crystal	space group	case	observed	theory	remark	result
RbLuO$_{2}$	P6$_{3}$/mmc, hexagonal	-	-	hybrid DFT (HSE06)	-	computed band gap 5.17 eV
gamma′-Ni$_{3}$Al	-	+2.4% isotropic strain within the (110) plane	unstrained Ni3Al (Cu3Au type, Pm-3m): band gap = 0 eV (a metal, no gap)	DFT (r2SCAN)	-	computed band gap 0.00 eV
Sc$_{2}$CaSnO$_{6}$	R3, rhombohedral	-	-	TASK	-	mean electron effective mass 0.85 electron masses
Ag$_{2}$ScInBr$_{6}$	R3, rhombohedral	-	-	DFT-PBEsol	-	elastic constant C13 24.75 GPa; elastic constant C33 40.87 GPa; elastic constant C44 7.28 GPa; Poisson's ratio (Hill average) 0.398; longitudinal speed of sound in a polycrystal 2.760 km/s; transverse speed of sound in a polycrystal 1.134 km/s
spinel MgIn$_{2}$O$_{4}$	Fd$\bar{3}$m, cubic	-	-	DFT (r2SCAN)	without LO-TO splitting	highest zone-center phonon frequency 596 cm⁻¹
CaGeP$_{2}$O$_{8}$	C2/m, monoclinic	-	-	r²SCAN+D3(BJ)-ATM	-	formation energy -2.55 eV per atom
Cd$_{3}$ZnSe$_{2}$Te$_{2}$	Amm2, orthorhombic	-	-	DFT-PBEsol	-	hole mass (harmonic mean over directions) 0.126 m_e; shear modulus (Hill average) 16.44 GPa; Young's modulus (Hill average) 44.26 GPa; Poisson's ratio (Hill average) 0.346; longitudinal speed of sound in a polycrystal 3.487 km/s
Ti4GaC2As	P-6m2	-	-	optB88-vdW	-	computed band gap 0.00 eV
CsAuCl$_{6}$	R$\bar{3}$, rhombohedral	-	-	DFT (LDA)	doubtful	mean electronic relative permittivity 4.530; long-wavelength refractive index (mean over directions) 2.128
Mg$_{3}$ZnO$_{4}$	P4/mmm, tetragonal	uniaxially strained by -3% along [100]	-	DFT (r2SCAN)	-	lattice constant c 8.515 Å; density 4.554 g/cm³; mean distance to the nearest neighbour 2.082 Å; shortest distance from O to its first shell of neighbours 2.082 Å; longest distance from O to its first shell of neighbours 2.158 Å; mean transverse strain 0.667 %
Mo$_{3}$Co	Cmmm, orthorhombic	-	-	AM05	-	density of states within about 0.2 eV of the Fermi level 0.744 states/eV per atom; mean Fermi velocity 4.205 10⁵ m/s
Zr$_{4}$Al$_{3}$	P6/mmm, hexagonal	-	-	DFT (r2SCAN)	-	density of states within about 0.2 eV of the Fermi level 0.505 states/eV per atom